Relaxed structures from a DFT study of these cases:
- an O vacancy with added H near the interface of SiO2 on relaxed Si0.5Ge0.5(001)
- an O vacancy near the interface of SiO2 on relaxed Si0.5Ge0.5(001)

They can include metastable forms and reference structures, such as a clean host or a free molecule. Learned potentials proposed many of the starting structures, and made any amorphous part.

A periodic cell (Ge47H5O71Si89, charge -1), relaxed in r2SCAN:
212
Lattice="11.1006 0 0 0 11.1006 0 0.0499 0.6202 30.3851" pbc="T T T"
O 10.573 5.385 0.13
O 10.982 0.423 0.297
O 5.333 9.196 0.44
O 3.514 10.999 0.415
Ge 6.643 1.159 0.518
Ge 1.728 7.325 0.511
Si 4.714 4.766 0.714
Si 6.611 6.312 0.737
Si 9.948 10.329 0.761
Si 0.956 1.537 0.861
Si 9.527 4.416 0.908
Si 5.849 8.303 1.722
Si 2.718 0.35 1.817
Ge 5.654 2.931 1.929
Si 2.875 5.726 1.891
Ge 0.117 8.599 1.893
Si 8.248 0.164 2.035
Ge 10.931 3.027 2.192
Si 8.217 5.669 2.297
Ge 4.255 7.168 3.241
Ge 4.149 1.589 3.29
Si 1.465 4.382 3.317
Ge 9.76 7.191 3.328
Si 7.002 9.737 3.29
Si 1.55 9.908 3.283
Ge 9.585 1.537 3.505
Si 6.977 4.173 3.539
Ge 5.562 11.181 4.636
Ge 0.064 0.113 4.707
Si 2.809 2.992 4.705
Ge 0.059 5.735 4.713
Ge 5.547 5.671 4.737
Si 2.876 8.535 4.684
Si 8.399 8.525 4.754
Si 8.336 2.921 4.941
Ge 1.463 1.562 6.091
Si 4.144 4.329 6.135
Si 9.767 4.351 6.144
Ge 1.49 7.134 6.091
Ge 7.03 7.074 6.095
Si 4.192 9.876 6.099
Si 9.757 9.873 6.133
Ge 6.947 1.458 6.163
Ge 5.568 2.949 7.511
Ge 0.074 2.975 7.505
Si 2.802 5.697 7.503
Si 8.385 5.687 7.508
Ge 0.071 8.519 7.517
Ge 5.619 8.519 7.47
Si 2.829 11.237 7.478
Si 8.381 11.207 7.518
Ge 4.17 1.531 8.904
Ge 9.75 1.544 8.874
Si 1.468 4.331 8.899
Si 7.025 4.313 8.875
Ge 4.195 7.104 8.861
Ge 9.741 7.09 8.898
Si 1.491 9.884 8.893
Si 7.024 9.853 8.887
Si 8.401 2.96 10.249
Si 2.832 2.97 10.269
Ge 0.049 5.665 10.288
Ge 5.608 5.688 10.25
Si 2.849 8.504 10.271
Si 8.366 8.501 10.267
Ge 0.084 11.248 10.278
Ge 5.627 11.226 10.276
Si 4.196 4.33 11.632
Si 9.745 9.863 11.605
Ge 1.497 1.583 11.69
Ge 7.057 1.567 11.652
Si 9.741 4.295 11.669
Ge 1.489 7.07 11.661
Ge 7.007 7.098 11.673
Si 4.221 9.855 11.658
Ge 5.652 3.034 13.007
Si 8.366 5.654 13.018
Ge 11.117 8.481 12.984
Si 2.895 11.247 13.02
Si 8.438 11.236 12.999
Ge 0.076 2.991 13.1
Si 2.843 5.638 13.06
Ge 5.586 8.494 13.099
Si 1.454 9.868 14.278
Ge 9.776 1.53 14.447
Ge 4.306 1.585 14.388
Ge 9.74 7.015 14.402
Si 7.128 9.845 14.367
Si 1.505 4.321 14.533
Si 6.992 4.393 14.468
Ge 4.173 7.014 14.493
Si 8.392 3.001 15.713
Si 2.704 8.482 15.712
Ge 5.796 11.248 15.745
Si 8.357 8.407 15.786
Ge 0.162 11.2 15.799
Si 2.866 2.843 15.859
Ge 0.105 5.744 15.898
Ge 5.708 5.826 16.003
Ge 3.915 10.169 16.826
Si 10.193 9.382 16.922
Si 2.143 0.801 16.974
Si 6.309 8.039 17
Si 7.185 1.579 17.103
Si 0.876 7.755 17.058
Ge 9.807 4.191 17.241
Si 4.272 4.258 17.158
H 10.806 3.119 17.736
O 8.407 0.938 18.041
O 3.293 5.074 18.265
H 4.101 9.874 18.313
Si 5.589 2.714 18.37
O 9.805 9.835 18.478
Si 8.559 5.89 18.567
O 6.573 8.288 18.637
O 2.039 0.726 18.652
O 1.097 7.627 18.721
O 4.521 1.679 19.085
Si 8.947 11.017 19.162
O 0.817 5.124 19.321
O 9.792 6.672 19.38
Si 2.332 4.604 19.477
Si 2.997 1.598 19.618
O 2.275 3.026 19.609
O 6.455 3.428 19.572
Si 0.278 6.609 19.68
O 7.631 10.419 19.896
Si 6.65 9.15 19.97
O 9.887 0.654 20.282
O 5.196 9.7 20.489
O 8.071 5.016 20.775
Si 6.57 4.345 20.866
O 2.862 5.141 20.907
O 5.453 5.501 20.895
O 3.094 1.105 21.149
O 3.84 7.544 21.109
O 7.2 8.156 21.151
H 8.165 5.849 21.253
O 0.576 6.866 21.254
Si 4.057 6.004 21.512
Si 4.308 8.988 21.642
Si 10.336 11.356 21.782
O 9.827 9.836 22.013
O 2.984 9.784 22.066
O 0.823 11.383 22.09
O 6.427 3.42 22.171
Si 2.421 11.289 22.278
Si 6.81 8.125 22.715
Si 0.325 6.625 22.821
O 9.603 1.22 22.851
O 5.33 8.766 22.917
O 4.023 5.845 23.123
O 6.869 6.559 23.121
O 10.189 7.563 23.238
O 10.85 5.166 23.252
Si 9.518 9.002 23.35
O 7.918 8.913 23.587
Si 6.265 3.06 23.724
O 1.678 6.902 23.683
O 2.881 0.622 23.768
O 4.904 2.254 23.961
O 7.451 2.065 24.142
Si 9.033 1.832 24.224
Si 3.029 6.272 24.329
O 9.765 3.218 24.523
O 6.286 4.434 24.592
Si 10.004 4.794 24.586
Si 7.034 5.867 24.58
O 10.187 9.675 24.626
Si 3.863 1.368 24.808
O 8.61 5.601 24.768
O 2.721 4.955 25.204
O 3.777 7.349 25.284
O 9.271 0.86 25.486
O 6.389 6.915 25.644
O 2.969 2.39 25.677
O 4.63 11.476 25.846
O 10.871 5.125 25.902
Si 10.131 10.664 25.868
O 0.572 11.039 26.155
Si 3.117 3.859 26.311
Si 5.019 7.514 26.32
O 5.107 9.068 26.767
O 4.588 4.101 26.938
Si 4.419 10.497 27.133
O 9.479 9.938 27.162
O 2.822 10.333 27.336
Si 10.615 5.09 27.491
Si 1.394 11.031 27.542
O 2.148 3.946 27.578
O 4.795 6.625 27.654
O 9.109 5.593 27.825
O 1.464 1.449 28.029
O 10.813 3.577 28.092
Si 5.119 5.095 28.099
O 0.576 6.132 28.144
O 6.696 4.751 28.2
Si 1.193 2.978 28.426
O 4.993 11.098 28.54
Si 10.124 9.626 28.611
O 0.571 10.133 28.605
Si 7.959 5.42 28.946
O 10.162 8.067 28.969
O 4.428 4.893 29.546
Si 0.208 7.014 29.46
O 7.421 6.812 29.621
H 7.405 2.292 29.658
O 9.301 10.413 29.753
O 1.539 3.074 29.991
O 8.558 4.455 30.122
Si 5.035 11.263 30.18
H 2.799 8.93 30.335

A periodic cell (Ge47H5O71Si89, charge -1), relaxed in r2SCAN:
212
Lattice="11.1006 0 0 0 11.1006 0 0.0499 0.6202 30.3851" pbc="T T T"
O 10.495 5.461 0.11
O 10.989 0.408 0.3
O 5.359 9.194 0.409
O 3.53 10.984 0.42
Ge 6.648 1.168 0.525
Ge 1.704 7.312 0.486
Si 4.705 4.779 0.712
Si 6.621 6.307 0.735
Si 9.954 10.314 0.763
Si 0.973 1.516 0.854
Si 9.527 4.429 0.912
Si 5.851 8.306 1.707
Si 2.725 0.331 1.82
Ge 5.64 2.934 1.925
Si 2.861 5.733 1.886
Ge 0.111 8.583 1.895
Si 8.25 0.163 2.03
Ge 10.951 3.034 2.166
Si 8.207 5.659 2.313
Ge 4.242 7.18 3.231
Ge 4.139 1.589 3.292
Si 1.46 4.386 3.319
Ge 9.745 7.188 3.336
Si 6.992 9.743 3.286
Si 1.54 9.899 3.285
Ge 9.585 1.552 3.487
Si 6.953 4.172 3.547
Ge 5.548 11.181 4.639
Ge 0.047 0.114 4.7
Si 2.793 2.99 4.709
Ge 0.042 5.73 4.719
Ge 5.521 5.674 4.737
Si 2.861 8.532 4.69
Si 8.379 8.526 4.756
Si 8.322 2.917 4.937
Ge 1.439 1.561 6.092
Si 4.12 4.332 6.141
Ge 1.469 7.132 6.098
Ge 7.004 7.078 6.098
Si 4.17 9.878 6.104
Si 9.733 9.877 6.134
Ge 6.929 1.458 6.167
Si 9.742 4.35 6.15
Ge 5.543 2.948 7.516
Ge 0.045 2.97 7.511
Si 2.773 5.693 7.513
Si 8.354 5.688 7.512
Ge 0.042 8.519 7.52
Ge 5.589 8.517 7.478
Si 2.8 11.236 7.484
Si 8.353 11.203 7.527
Ge 4.135 1.534 8.91
Ge 9.716 1.543 8.885
Si 1.434 4.328 8.909
Si 6.991 4.317 8.884
Ge 4.162 7.104 8.873
Ge 9.706 7.094 8.905
Si 1.455 9.886 8.901
Si 6.987 9.853 8.899
Si 2.795 2.969 10.284
Si 8.36 2.959 10.258
Ge 5.568 5.686 10.267
Ge 11.107 5.659 10.295
Si 2.807 8.502 10.279
Si 8.324 8.499 10.28
Ge 0.043 11.244 10.293
Ge 5.583 11.224 10.287
Si 9.694 9.865 11.623
Ge 1.451 1.585 11.705
Ge 7.005 1.575 11.659
Si 4.153 4.329 11.655
Si 9.696 4.291 11.683
Ge 1.445 7.066 11.666
Ge 6.965 7.096 11.692
Si 4.171 9.855 11.672
Ge 5.607 3.033 13.035
Si 8.315 5.641 13.039
Ge 11.062 8.465 12.99
Si 2.84 11.246 13.037
Si 8.378 11.248 13.01
Ge 0.026 2.99 13.121
Si 2.789 5.638 13.078
Ge 5.534 8.492 13.113
Si 1.384 9.861 14.28
Ge 4.247 1.587 14.411
Ge 9.687 7.002 14.421
Si 7.061 9.864 14.376
Ge 9.704 1.543 14.47
Si 6.946 4.389 14.509
Ge 4.125 7.006 14.511
Si 1.446 4.326 14.559
Si 2.65 8.486 15.704
Si 8.347 3.013 15.779
Si 8.285 8.406 15.766
Ge 0.069 11.183 15.797
Ge 5.728 11.249 15.78
Si 2.801 2.844 15.876
Ge 0.032 5.728 15.948
Ge 5.659 5.825 16.041
Ge 3.818 10.183 16.842
Si 10.116 9.354 16.924
Si 2.027 0.798 16.959
Si 0.83 7.755 17.048
Si 6.246 8.064 16.992
Si 7.141 1.566 17.151
Si 4.225 4.242 17.188
Ge 9.774 4.186 17.341
H 10.789 3.092 17.768
O 8.385 0.879 18.038
O 3.231 5.056 18.292
H 3.99 9.853 18.324
Si 5.467 2.624 18.413
O 9.694 9.714 18.523
O 1.822 0.726 18.63
O 6.618 8.361 18.603
O 1.094 7.674 18.723
Si 8.301 5.592 18.803
O 4.317 1.529 18.86
Si 8.912 10.984 19.186
H 9.504 7.701 19.413
Si 2.321 4.584 19.54
O 0.808 5.175 19.458
O 9.813 6.783 19.529
Si 2.862 1.544 19.558
O 2.209 3.007 19.634
O 6.063 3.147 19.839
Si 0.38 6.69 19.773
Si 6.618 9.166 19.972
O 7.596 10.449 19.966
O 9.914 0.618 20.254
O 8.049 4.81 20.282
O 5.149 9.675 20.473
Si 6.634 4.258 20.842
O 2.926 5.088 20.95
O 5.537 5.447 20.949
O 3.065 1.032 21.069
O 3.882 7.485 21.148
O 7.178 8.138 21.114
O 0.694 7.035 21.313
Si 4.137 5.944 21.55
Si 4.308 8.954 21.657
Si 10.353 11.326 21.765
O 9.852 9.794 21.95
O 2.981 9.748 22.091
O 0.833 11.366 22.12
O 6.794 3.537 22.278
Si 2.441 11.268 22.266
Si 6.822 8.084 22.685
O 9.579 1.156 22.832
Si 0.475 6.769 22.891
O 5.359 8.769 22.908
O 6.834 6.544 23.149
O 4.089 5.786 23.163
O 11.029 5.299 23.282
Si 9.535 9.049 23.343
O 10.369 7.696 23.383
O 7.949 8.859 23.538
O 2.979 0.675 23.706
O 1.845 7.049 23.706
Si 6.422 3.087 23.776
O 5.01 2.321 23.908
Si 9.107 1.884 24.188
O 9.721 3.351 24.195
O 7.505 1.992 24.256
Si 3.139 6.322 24.36
Si 10.072 4.867 24.519
Si 7.131 5.901 24.603
O 10.056 9.899 24.57
O 6.454 4.431 24.697
O 8.73 5.747 24.724
Si 3.95 1.437 24.751
O 2.708 5.057 25.255
O 3.936 7.376 25.291
O 9.577 1.131 25.538
O 3.039 2.472 25.588
O 6.525 6.941 25.702
O 4.665 11.538 25.83
O 10.878 4.979 25.909
Si 10.223 10.797 25.858
O 0.711 10.92 26.102
Si 3.132 3.91 26.297
Si 5.156 7.562 26.346
O 5.238 9.13 26.753
O 4.592 4.183 26.93
O 9.531 10.098 27.147
Si 4.503 10.539 27.114
O 2.919 10.296 27.35
Si 10.613 5.007 27.495
Si 1.482 10.981 27.518
O 2.157 3.916 27.561
O 4.892 6.694 27.689
O 9.108 5.521 27.819
O 1.515 1.417 27.957
O 10.83 3.509 28.122
Si 5.134 5.141 28.111
O 0.562 6.067 28.142
O 6.69 4.725 28.244
Si 1.226 2.927 28.408
O 5.047 11.153 28.53
Si 10.168 9.663 28.569
O 0.628 10.133 28.596
O 10.189 8.081 28.824
Si 7.97 5.39 28.96
Si 0.184 7.016 29.407
O 4.402 4.94 29.538
O 7.452 6.795 29.629
H 7.404 2.297 29.66
O 9.338 10.385 29.748
O 1.592 3.006 29.969
O 8.566 4.431 30.141
Si 5.056 11.273 30.176
H 2.783 8.921 30.329

A periodic cell (Ge47H5O71Si89, charge -1), relaxed in r2SCAN:
212
Lattice="11.1006 0 0 0 11.1006 0 0.0499 0.6202 30.3851" pbc="T T T"
O 10.425 5.53 0.108
O 10.958 0.395 0.322
O 5.348 9.195 0.423
O 3.518 10.983 0.436
Ge 6.633 1.171 0.536
Ge 1.671 7.327 0.482
Si 4.683 4.779 0.715
Si 6.6 6.308 0.738
Si 0.958 1.503 0.837
Si 9.931 10.306 0.811
Si 9.506 4.454 0.909
Si 5.837 8.307 1.719
Si 2.706 0.333 1.829
Ge 5.621 2.939 1.934
Si 2.838 5.745 1.882
Ge 0.098 8.583 1.924
Si 8.229 0.176 2.054
Ge 10.95 3.052 2.134
Si 8.183 5.663 2.322
Ge 4.222 7.186 3.234
Ge 4.12 1.595 3.3
Si 1.445 4.395 3.317
Ge 9.723 7.189 3.349
Si 6.973 9.749 3.3
Si 1.528 9.904 3.301
Ge 9.581 1.578 3.478
Si 6.931 4.178 3.556
Ge 5.528 11.187 4.648
Ge 0.032 0.13 4.701
Si 2.776 2.999 4.712
Ge 0.025 5.732 4.724
Ge 5.501 5.682 4.742
Si 2.848 8.538 4.701
Si 8.362 8.533 4.766
Si 8.312 2.928 4.939
Ge 1.424 1.571 6.097
Si 4.103 4.339 6.146
Ge 1.452 7.136 6.102
Ge 6.985 7.085 6.104
Si 4.155 9.885 6.115
Si 9.72 9.89 6.136
Ge 6.919 1.465 6.167
Si 9.727 4.358 6.159
Ge 0.031 2.978 7.518
Ge 5.532 2.956 7.516
Si 2.757 5.701 7.519
Si 8.338 5.698 7.518
Ge 0.028 8.53 7.52
Ge 5.575 8.525 7.487
Si 2.784 11.246 7.489
Si 8.34 11.212 7.531
Ge 4.123 1.544 8.912
Ge 9.702 1.551 8.891
Si 1.42 4.335 8.914
Si 6.975 4.326 8.888
Ge 4.146 7.113 8.877
Ge 9.692 7.106 8.908
Si 1.441 9.894 8.905
Si 6.976 9.862 8.903
Si 2.781 2.976 10.287
Si 8.348 2.972 10.261
Ge 5.552 5.694 10.27
Ge 11.094 5.671 10.297
Si 2.794 8.513 10.284
Si 8.312 8.51 10.286
Ge 5.572 11.235 10.287
Ge 0.03 11.252 10.297
Si 9.683 9.877 11.629
Ge 1.441 1.59 11.71
Ge 6.991 1.587 11.659
Si 4.136 4.338 11.66
Si 9.684 4.305 11.684
Ge 1.432 7.076 11.669
Ge 6.95 7.103 11.692
Si 4.163 9.866 11.672
Ge 5.591 3.042 13.036
Si 8.304 5.654 13.041
Ge 11.053 8.476 12.993
Si 2.837 11.255 13.041
Si 8.366 11.265 13.011
Ge 11.117 3.003 13.12
Si 2.773 5.648 13.084
Ge 5.522 8.501 13.113
Si 1.386 9.866 14.278
Ge 4.237 1.602 14.421
Ge 9.669 7.02 14.423
Si 7.053 9.875 14.369
Ge 9.7 1.556 14.47
Si 6.924 4.407 14.506
Ge 4.107 7.022 14.515
Si 1.435 4.33 14.567
Si 2.626 8.486 15.725
Si 8.304 3.004 15.775
Si 8.283 8.437 15.768
Ge 0.072 11.193 15.778
Ge 5.718 11.251 15.778
Si 2.795 2.86 15.895
Ge 11.125 5.753 15.947
Ge 5.633 5.835 16.035
Ge 3.809 10.189 16.843
Si 10.117 9.386 16.925
Si 2.02 0.806 16.96
Si 6.221 8.093 16.953
Si 0.795 7.765 17.079
Si 7.12 1.563 17.163
Si 4.22 4.259 17.216
Ge 9.745 4.195 17.295
H 10.727 3.136 17.826
O 8.348 0.935 18.099
O 3.259 5.078 18.334
H 3.996 9.869 18.326
Si 5.463 2.625 18.415
H 7.567 6.165 18.43
O 9.764 9.837 18.485
O 1.817 0.73 18.629
O 6.591 8.31 18.57
O 1.009 7.654 18.736
O 4.319 1.527 18.858
Si 8.701 5.477 19.06
Si 8.92 11.008 19.204
O 0.853 5.181 19.515
Si 2.864 1.541 19.558
O 2.225 3.007 19.622
Si 2.348 4.59 19.581
O 9.784 6.595 19.578
O 6.117 3.116 19.826
Si 0.284 6.67 19.795
O 7.626 10.378 19.948
Si 6.648 9.098 19.951
O 9.892 0.654 20.294
O 8.109 4.717 20.395
O 5.181 9.625 20.456
Si 6.655 4.194 20.878
O 5.575 5.398 20.944
O 2.97 5.029 21.003
O 3.075 1.02 21.064
O 3.913 7.434 21.148
O 7.172 8.039 21.076
O 0.626 7.106 21.317
Si 4.183 5.901 21.572
Si 4.341 8.909 21.643
Si 10.371 11.357 21.791
O 9.79 9.864 22.015
O 3.026 9.722 22.077
O 0.862 11.306 22.103
O 6.777 3.461 22.306
Si 2.47 11.235 22.255
Si 6.831 7.981 22.648
O 9.716 1.263 22.866
Si 0.503 6.871 22.903
O 5.391 8.71 22.892
O 6.808 6.448 23.137
O 4.159 5.748 23.188
O 10.98 5.432 23.293
Si 9.516 9.098 23.4
O 10.574 7.916 23.549
O 7.971 8.695 23.513
O 1.929 7.036 23.64
O 3.007 0.652 23.695
Si 6.477 3.031 23.825
O 5.06 2.281 23.97
Si 9.183 1.959 24.213
O 9.633 3.483 24.158
O 7.572 1.933 24.282
Si 3.174 6.298 24.349
Si 10.051 4.969 24.531
Si 7.132 5.889 24.621
O 9.73 10.062 24.636
O 6.55 4.379 24.742
Si 3.958 1.408 24.762
O 8.737 5.876 24.769
O 2.708 5.039 25.236
O 3.923 7.363 25.305
O 9.758 1.309 25.585
O 3.034 2.453 25.573
O 6.492 6.92 25.704
O 10.871 5 25.917
Si 10.181 10.885 25.899
O 4.645 11.508 25.854
O 0.684 10.761 26.077
Si 3.119 3.892 26.283
Si 5.136 7.546 26.361
O 5.22 9.11 26.785
O 4.572 4.165 26.935
Si 4.483 10.517 27.139
O 9.478 10.265 27.223
O 2.899 10.279 27.377
O 2.125 3.897 27.533
Si 10.593 5.016 27.501
Si 1.448 10.941 27.492
O 4.871 6.676 27.703
O 1.422 1.405 27.834
O 9.086 5.528 27.821
O 10.799 3.518 28.126
Si 5.113 5.123 28.118
O 0.541 6.067 28.164
O 6.67 4.714 28.254
Si 1.187 2.899 28.362
O 5.029 11.147 28.547
Si 10.136 9.708 28.593
O 0.602 10.16 28.628
O 10.169 8.11 28.756
Si 7.948 5.391 28.962
Si 0.142 7.051 29.393
O 4.382 4.921 29.547
O 7.427 6.795 29.63
H 7.392 2.299 29.673
O 9.307 10.35 29.815
O 1.589 2.924 29.917
O 8.55 4.437 30.145
Si 5.042 11.273 30.19
H 2.753 8.94 30.338

A periodic cell (Ge47H5O71Si89, charge +1), relaxed in HSE06:
212
Lattice="11.1006 0 0 0 11.1006 0 0.0499 0.6202 30.3851" pbc="T T T"
O 10.434 5.558 0.147
O 10.957 0.352 0.358
O 5.384 9.183 0.422
Ge 6.656 1.152 0.527
Ge 1.694 7.318 0.502
O 3.551 10.956 0.464
Si 4.71 4.792 0.728
Si 0.969 1.466 0.792
Si 6.627 6.303 0.767
Si 9.939 10.263 0.835
Si 9.526 4.456 0.918
Si 5.862 8.306 1.722
Si 2.72 0.327 1.825
Ge 5.644 2.927 1.92
Si 2.864 5.741 1.9
Ge 0.123 8.561 1.949
Si 8.24 0.158 2.06
Ge 10.992 3.04 2.105
Si 8.206 5.648 2.344
Ge 4.245 7.188 3.241
Ge 4.137 1.593 3.295
Si 1.471 4.379 3.317
Si 6.991 9.738 3.312
Si 1.549 9.902 3.309
Ge 9.744 7.176 3.365
Ge 9.611 1.574 3.458
Si 6.946 4.16 3.557
Ge 5.542 11.178 4.644
Ge 0.05 0.126 4.697
Si 2.801 2.993 4.715
Ge 0.047 5.713 4.725
Ge 5.524 5.676 4.738
Si 2.874 8.539 4.705
Si 8.384 8.524 4.776
Si 8.341 2.918 4.93
Ge 1.448 1.56 6.097
Si 4.128 4.335 6.145
Ge 1.48 7.125 6.094
Ge 7.01 7.071 6.109
Si 4.176 9.881 6.124
Si 9.744 9.886 6.134
Ge 6.946 1.452 6.154
Si 9.749 4.346 6.16
Ge 5.563 2.948 7.503
Ge 0.057 2.968 7.515
Si 2.782 5.692 7.515
Si 8.364 5.682 7.524
Ge 0.058 8.522 7.51
Ge 5.602 8.519 7.488
Si 2.806 11.238 7.495
Si 8.364 11.204 7.527
Ge 4.151 1.545 8.907
Ge 9.727 1.542 8.886
Si 1.447 4.327 8.909
Si 7.003 4.303 8.891
Ge 4.171 7.104 8.872
Ge 9.723 7.102 8.9
Si 1.465 9.881 8.907
Si 7.004 9.861 8.902
Si 2.807 2.975 10.284
Si 8.377 2.951 10.269
Ge 0.023 5.665 10.289
Ge 5.574 5.676 10.258
Si 2.826 8.506 10.281
Si 8.344 8.508 10.275
Ge 0.05 11.242 10.294
Ge 5.599 11.236 10.284
Si 9.704 9.866 11.632
Ge 1.468 1.58 11.697
Ge 7.026 1.565 11.681
Si 4.163 4.331 11.66
Si 9.715 4.296 11.676
Ge 1.47 7.062 11.666
Ge 6.98 7.092 11.661
Si 4.191 9.867 11.659
Ge 5.606 3.025 13.04
Si 8.332 5.657 13.017
Ge 11.101 8.48 12.974
Si 2.867 11.249 13.029
Si 8.39 11.227 13.047
Ge 0.047 2.997 13.107
Si 2.806 5.632 13.093
Ge 5.561 8.491 13.078
Si 1.419 9.869 14.266
Ge 4.272 1.567 14.425
Ge 9.739 6.991 14.379
Si 7.035 9.843 14.405
Ge 9.724 1.559 14.46
Si 6.96 4.415 14.481
Ge 4.108 7.087 14.489
Si 1.474 4.304 14.563
Si 2.643 8.515 15.737
Si 8.449 8.48 15.73
Si 8.295 2.984 15.778
Ge 0.111 11.214 15.753
Ge 5.724 11.228 15.815
Si 2.836 2.851 15.894
Ge 0.086 5.761 15.942
Ge 5.542 5.761 15.971
Ge 3.759 10.25 16.876
Si 2.024 0.839 16.977
Si 10.225 9.424 16.952
Si 0.849 7.766 17.097
Si 7.121 1.545 17.177
Ge 9.807 4.158 17.227
Si 6.963 7.354 17.164
Si 4.202 4.237 17.275
H 10.731 3.12 17.882
O 8.351 0.932 18.103
H 7.797 6.266 18.091
H 3.963 9.858 18.334
Si 5.467 2.607 18.43
O 3.244 5.067 18.362
O 6.44 8.32 18.364
O 9.808 9.856 18.485
O 1.805 0.742 18.63
O 1.044 7.668 18.748
O 4.288 1.542 18.825
Si 8.847 5.434 19.027
Si 8.914 10.994 19.206
O 0.826 5.202 19.504
O 9.802 6.626 19.547
Si 2.849 1.554 19.566
O 2.183 3.009 19.604
Si 2.311 4.587 19.604
O 6.144 3.073 19.827
Si 0.312 6.705 19.817
Si 6.576 9.043 19.82
O 7.596 10.279 19.822
O 7.965 4.867 20.238
O 9.834 0.653 20.313
O 5.12 9.566 20.308
Si 6.6 4.209 20.855
O 5.466 5.346 20.905
O 7.086 7.931 20.886
O 2.892 5.02 21.033
O 3.116 1.055 21.057
O 3.852 7.416 21.094
O 0.599 7.136 21.331
Si 4.112 5.9 21.58
Si 4.31 8.894 21.555
Si 10.397 11.388 21.8
O 3.033 9.747 22.006
O 9.867 9.887 22.028
O 0.897 11.368 22.04
Si 2.496 11.26 22.241
O 6.855 3.501 22.263
Si 6.819 7.927 22.491
O 5.408 8.698 22.746
O 9.762 1.287 22.878
Si 0.49 6.899 22.929
O 6.801 6.416 23.031
O 4.134 5.784 23.183
O 10.954 5.462 23.275
O 7.979 8.656 23.288
Si 9.502 9.105 23.382
O 1.922 7.055 23.636
O 10.586 7.957 23.581
O 3.04 0.645 23.678
Si 6.506 3.04 23.78
O 5.118 2.236 23.867
Si 9.232 1.968 24.239
O 9.741 3.47 24.222
O 7.623 1.986 24.255
Si 3.161 6.33 24.366
Si 10.056 4.992 24.537
Si 7.104 5.896 24.543
Si 4.013 1.42 24.723
O 6.501 4.396 24.676
O 8.701 5.85 24.698
O 9.53 10.028 24.664
O 2.715 5.074 25.25
O 3.913 7.407 25.292
O 3.118 2.507 25.494
O 9.756 1.263 25.594
O 6.474 6.96 25.589
O 4.683 11.541 25.837
O 10.862 5.128 25.916
Si 10.111 10.821 25.902
O 0.614 10.625 26.014
Si 3.147 3.909 26.272
Si 5.153 7.58 26.321
O 5.233 9.139 26.743
O 4.579 4.201 26.951
Si 4.483 10.535 27.108
O 9.443 10.239 27.252
O 2.89 10.303 27.281
Si 1.414 10.904 27.399
O 2.127 3.851 27.491
Si 10.598 5.041 27.5
O 1.337 1.382 27.658
O 4.938 6.705 27.661
O 9.098 5.553 27.84
O 10.786 3.514 28.044
Si 5.14 5.161 28.118
O 0.569 6.031 28.212
Si 1.153 2.85 28.269
O 6.688 4.726 28.268
O 4.998 11.128 28.542
Si 10.151 9.689 28.598
O 0.61 10.163 28.59
O 10.213 8.094 28.749
Si 7.965 5.399 28.979
Si 0.165 7.04 29.413
O 4.404 4.998 29.548
H 7.435 2.292 29.679
O 7.441 6.792 29.663
O 1.561 2.812 29.822
O 9.333 10.301 29.841
O 8.576 4.443 30.154
Si 5.056 11.252 30.182
H 2.777 8.935 30.365
